Task: estimate the r²SCAN result for ordered Sr₀.₅Ca₀.₅Mg₀.₅Zn₀.₅ in No. 99.
Answer: states at the Fermi level per eV per atom of its element (Sr 4d) 0.92, states at the Fermi level per eV per atom of its element (Ca 3d) 0.74 and states at the Fermi level per eV per atom of its element (Zn 3d) 0.006

Q: What does r²SCAN give for CaP₂PdRh in No. 119?
A: The states at the Fermi level per eV per atom of its element (Ca 3d) is 0.26, the states at the Fermi level per eV per atom of its element (Rh 4d) is 0.87, the states at the Fermi level per eV per atom of its element (Pd 4d) is 0.41 and the states at the Fermi level per eV per atom of its element (P 3p) is 0.30.

Q: What does r²SCAN give for Al₃Ta₂ in No. 43?
A: The states at the Fermi level per eV per atom of its element (Ta 5d) is 0.96 and the states at the Fermi level per eV per atom of its element (Al 3p) is 0.15.

Q: What does r²SCAN give for AlAu₆Ti₅ in No. 71?
A: The states at the Fermi level per eV per atom of its element (Ti 3d) is 0.95, the states at the Fermi level per eV per atom of its element (Au 5d) is 0.10 and the states at the Fermi level per eV per atom of its element (Al 3p) is 0.31.